Calculated properties

| Crystal | Case | Functional | Remark | Result |
|---|---|---|---|---|
| amorphous SiO$_{2}$ with an areal OH density of 4.1 groups/nm² | reaction O-H* + O-PCl2* → (O)2PCl* + HCl (later ligand exchange; following O-H* + PCl3 → O-PCl2* + HCl; the grafted P is bonded to one O of the surface), 1.45 nm² slab cell | ωB97M-V//r²SCAN+rVV10 | r2SCAN+rVV10 missed its lab check on barriers; one patch of a glass that a learned potential made | activation barrier 1.40 eV; reverse activation energy from the adsorbed products 1.45 eV |
| Ta(110) clean surface | reaction NMe2* + H* → HNMe2 (ligand's removal by adsorbed hydrogen; following HNMe2 → NMe2* + H*), 1.23 nm² slab cell | RPBE//r²SCAN+rVV10 | not checked against measurements | activation barrier 1.50 eV; reverse activation energy from the adsorbed products 0.78 eV; overall activation energy, largest rise from any state to a later one, with desorption included 1.50 eV |
| GaAs (110) surface, OH:Ga = 1:1 and H:As = 1:1 in the top layer, OH on Ga and H on As | reaction O-H* + SiH3(NiPr2) → O-SiH3* + HNiPr2 (first ligand exchange), 1.35 nm² slab cell | rev-vdW-DF2//r²SCAN+rVV10 | r2SCAN+rVV10 missed its lab check on barriers | ΔE‡ (from the adsorbed state) 0.65 eV; ΔE‡ measured from the infinitely separated reactants 0.06 eV; reverse activation energy from the adsorbed products 1.22 eV; overall activation energy, largest rise from any state to a later one, with desorption included 0.65 eV |
| amorphous GeO2 | reaction Ge-O + CH3OH → Ge-OCH3 + H-O of one molecule with one Ge-O bond, mean over 3 typical bonds | r²SCAN+rVV10 | barely checked against measurements; a learned potential made the glass; probably about 0.2 eV too low, to judge by coupled cluster on molecules; at some sites the attacked bond doesn't fully break; at some sites a higher saddle may lie on the way; at some sites it includes the molecule's move from another atom, where it may react more easily | E$_{TS}$ − E(lowest state of the molecule beside the bond) 1.27 eV |
| hydroxylated wurtzite ZnO(0001), with 5.6 bridging OH per nm² | reaction O-H* + InMe2(dmp) → O-InMe(dmp)* + CH4 (first ligand exchange; dmp = 3-dimethylaminopropyl), 1.08 nm² cell | r²SCAN+rVV10 | this method missed its lab check on barriers; the polar slab has an unscreened field | forward barrier from an intermediate state 0.98 eV; ΔE‡ measured from the infinitely separated reactants -0.90 eV; reverse activation energy from the adsorbed products 1.10 eV |
| otherwise clean InP(111)A-(2×2) | reaction CH3* + H* → CH4(g) (recombinative desorption) at two bonded surface atoms (In-CH3 and P-H), 1.80 nm² slab cell | HSE06-D3(BJ)//r²SCAN+rVV10 | r2SCAN+rVV10 missed its lab check on barriers; a higher saddle may lie on the way | activation barrier 1.78 eV; reverse activation energy from the adsorbed products 2.20 eV |
| Si0.5Ge0.5(100)-(2×1), with one H on each dimer atom | etch step (*Ge)2(*SiH)Ge• + CF4(g) → (*Ge)2(*SiH)GeF + CF3(g) (the dangling bond taking F from CF4), 1.22 nm² cell | RPBE//r²SCAN+rVV10 | r2SCAN+rVV10 missed its lab check on barriers; one random arrangement of the alloy; semilocal DFT tends to lower or remove radicals' barriers | barrier height ΔE‡ above the adsorbed pre-reaction complex 1.16 eV; transition-state energy minus the sum of the isolated reactant energies 1.34 eV; reverse activation energy relative to the adsorbed products 0.54 eV; overall activation energy (maximum energy rise from any state to any later state, desorption included) 1.34 eV |
| H-passivated Ge(100)-(2×1), each dimer atom bonded to one H | reaction Ge-H* + Ti(NMe2)4 → Ge-Ti(NMe2)3* + HNMe2 (ligand exchange on a hydrogen-ended surface), 1.28 nm² slab cell | ωB97M-V//r²SCAN+rVV10 | not checked against measurements; a lower path may exist | ΔE‡ (from the adsorbed state) 0.55 eV; ΔE‡ measured from the infinitely separated reactants -0.22 eV; reverse activation energy from the adsorbed products 0.51 eV; overall activation energy, largest rise from any state to a later one, with desorption included 0.55 eV |
| fluorinated bixbyite In2O3(111), with 3.4 F per nm² | ligand transfer F* + SiHCl(CH3)2 → Cl* + SiHF(CH3)2, which hands Cl to a top In atom (originally bonded to 3 O and 3 F), 1.78 nm² cell | HSE06-D3(BJ)//r²SCAN+rVV10 | r2SCAN+rVV10 missed its lab check on barriers; the reagent may bind far more strongly at the surface's O | barrier height measured from the adsorbed state 0.78 eV; overall energy barrier, desorption included (largest energy rise from any state to any later state) 0.78 eV |
| Si(110):H (1 H per top Si) | etch step (*Si)(*SiH)2Si(CH3) + HF(g) → (*Si)(*SiH)SiF(CH3) + *SiH2 (HF breaking the Si-Si chain bond), periodic slab with a lateral area of 1.25 nm² | rev-vdW-DF2//r²SCAN+rVV10 | r2SCAN+rVV10 missed its lab check on barriers | barrier height ΔE‡ above the adsorbed pre-reaction complex 1.92 eV; transition-state energy minus the sum of the isolated reactant energies 1.75 eV; reverse barrier 1.47 eV |
| β-Si3N4(0001) with 6.0 F and 6.0 NH per nm² | ligand transfer F* + In(CH3)3 → CH3* + InF(CH3)2, which hands CH3 to a top Si atom (originally bonded to 3 N and 1 F), 1.50 nm² cell | HSE06-D3(BJ)//r²SCAN+rVV10 | r2SCAN+rVV10 missed its lab check on barriers; a higher saddle may lie on the way | barrier height measured from the adsorbed state 1.87 eV; relative energy of the transition state, with the separated reactants as zero 1.23 eV; reverse activation energy from the adsorbed products 1.66 eV; overall energy barrier, desorption included (largest energy rise from any state to any later state) 1.87 eV |
| InAs (111)B (clean, 2x2 reconstruction) | reaction HCl(g) → Cl* + H* (dissociative adsorption) at two atoms of one trimer (bare As and bare As), 1.92 nm² slab cell | HSE06-D3(BJ)//r²SCAN+rVV10 | r2SCAN+rVV10 missed its lab check on barriers; a lower path may exist | ΔE‡ (from the adsorbed state) 1.37 eV; ΔE‡ measured from the infinitely separated reactants 1.01 eV; reverse barrier 0.07 eV |
| amorphous phase of Nb$_{2}$O$_{5}$ | reaction Nb-O + HF → Nb-F + H-O of one molecule with one Nb-O bond, for one representative 2 Å Nb–O bond, attacked Nb coordinated by 6 O, leaving O by 2 Nb, Nb–O–Nb angle 163° | r²SCAN on r²SCAN+rVV10 geometries | barely checked against measurements; a learned potential made the glass; other bonds change too; probably about 0.2 eV too low, to judge by coupled cluster on molecules; the search is unsure in glasses with a metal; includes the molecule's move from another atom, where it may react more easily; the attacked bond doesn't fully break | E$_{TS}$ − E(lowest state of the molecule beside the bond) 1.07 eV |
| H-covered 4H-SiC(11-20) | reaction NH3(g) + H* → NH2* + H2(g) (exchange with a surface group; the two bonds swap partners) at a surface Si atom, 1.07 nm² cell | HSE06-D3(BJ)//r²SCAN+rVV10 | not checked against measurements | intrinsic activation energy (adsorbed state to transition state) 2.28 eV; energy of the activated complex with the isolated reactants taken as zero 2.09 eV; reverse activation energy relative to the adsorbed products 2.49 eV; overall activation energy (maximum energy increase from any state to any later state, including desorption) 2.28 eV |
| hydroxylated monoclinic HfO2(-111), with 2.3 terminal OH and 2.3 bridging OH per nm² | reaction O-H* + CoCp(CO)2 → O-Co(CO)2* + CpH (first ligand exchange), 1.31 nm² cell | HSE06-D3(BJ)//r²SCAN+rVV10 | r2SCAN+rVV10 missed its lab check on barriers; a spin crossing wasn't calculated; its electronic state is in doubt; the barrier may be largely the molecule's release from another site | activation barrier, largest rise from a minimum to a saddle 1.38 eV; ΔE‡ measured from the infinitely separated reactants 0.32 eV; reverse barrier (largest rise from a minimum to a saddle) 0.44 eV |
| Cu(100) clean surface | reaction N2H4 → NH2* + NH2* (dissociative adsorption), 1.01 nm² slab cell | rev-vdW-DF2//r²SCAN+rVV10 | r2SCAN+rVV10 missed its lab check on barriers | ΔE‡ (from the adsorbed state) 0.80 eV; ΔE‡ measured from the infinitely separated reactants -0.18 eV; reverse barrier 2.14 eV |
| fluorinated monoclinic ZrO$_{2}$(-111) surface at a F coverage of 18.0 nm⁻² | ligand transfer F* + HCOOH → HCOO* + HF, which hands HCOO to a top Zr atom (originally bonded to 5 F and 3 O), lateral cell area of 1.33 nm² | rev-vdW-DF2//r²SCAN+rVV10 | r2SCAN+rVV10 missed its lab check on barriers; the starting site has a lower form; the surface is metastable, as it has a lower form | barrier height measured from the adsorbed state 0.83 eV; relative energy of the transition state, with the separated reactants as zero -0.19 eV; reverse activation energy from the adsorbed products 0.00 eV |
| H-terminated AlN(0001) | reaction H2O(g) + H* → OH* + H2(g) (exchange with a surface group; the molecule's H atom bonds to the surface group's H atom, and the rest of the molecule stays on the surface) at a surface Al atom, H coverage of 3/4 monolayer, surface supercell of 1.00 nm² | rev-vdW-DF2//r²SCAN+rVV10 | not checked against measurements; a higher saddle may lie on the way; the saddle covers only a later part of the step; the saddle may be that of another motion | ΔE‡ (from the adsorbed state) 0.42 eV; ΔE‡ measured from the infinitely separated reactants -1.56 eV |
| AlSb(110) surface without adsorbates | reaction AsH3(g) → AsH2* + H* (dissociative adsorption; AsH2 goes to the Al atom and H to the Sb atom) at two bonded surface atoms (bare Al and bare Sb), 1.61 nm² slab cell | rev-vdW-DF2//r²SCAN+rVV10 | r2SCAN+rVV10 missed its lab check on barriers; a higher saddle may lie on the way | ΔE‡ (from the adsorbed state) 0.86 eV; ΔE‡ measured from the infinitely separated reactants 0.22 eV; reverse barrier 0.52 eV |
| amorphous phase of LaAlO$_{3}$ | reaction Al-O + CH3OH → Al-OCH3 + H-O of one molecule with one Al-O bond, for one 1.72 Å Al–O bond chosen for a low-energy transition state, attacked Al bonded to 4 O, leaving O bonded to 1 Al and 2 La at 103° and 143° to that bond | rev-vdW-DF2 on r²SCAN+rVV10 geometries | barely checked against measurements; a learned potential made the glass; other bonds change too; probably about 0.2 eV too low, to judge by coupled cluster on molecules; the search is unsure in glasses with a metal; includes the molecule's move from another atom, where it may react more easily; the attacked bond doesn't fully break; a higher saddle may lie on the way | E$_{TS}$ − E(lowest state of the molecule beside the bond) 0.54 eV |
| otherwise H-passivated Ge(110) surface | reaction F* + H* → HF(g) (recombinative desorption) at two bonded surface atoms (Ge-F and Sn-H), 1.36 nm² slab cell | r²SCAN+rVV10 | this method missed its lab check on barriers | activation barrier 1.95 eV; reverse activation energy from the adsorbed products 0.91 eV |
| 2×2-reconstructed InN(0001) surface with N adatoms and H coverage | reaction Ga(CH3)3(g) + H* → Ga(CH3)2* + CH4(g) (exchange with a surface group; the molecule's C atom bonds to the surface group's H atom, and the rest of the molecule stays on the surface) at a surface N adatom, 1.30 nm² slab cell | RPBE//r²SCAN+rVV10 | not checked against measurements | forward barrier from an intermediate state 1.75 eV; ΔE‡ measured from the infinitely separated reactants 0.75 eV; reverse activation barrier with an intermediate as starting state 1.66 eV |
| Ru(0001) at a terrace loading of 1.0 I/nm² | etch step *RuI + *I → RuI2(g) (the Ru is an adatom, and takes I from the terrace), lateral cell area of 1.01 nm² | r²SCAN+rVV10 | not checked against measurements; the initial surface has a lower form | activation barrier 0.14 eV |
| amorphous HfF4 | ligand transfer F* + Al(C2H5)3 → C2H5* + AlF(C2H5)2, which hands C2H5 to a top Hf atom (originally bonded to 6 F), 1.39 nm² cell | rev-vdW-DF2//r²SCAN+rVV10 | r2SCAN+rVV10 missed its lab check on barriers; a higher saddle may lie on the way; a lower path may exist; one site of one small amorphous model | barrier height measured from the adsorbed state 0.31 eV; relative energy of the transition state, with the separated reactants as zero -0.85 eV; reverse activation energy from the adsorbed products 0.68 eV |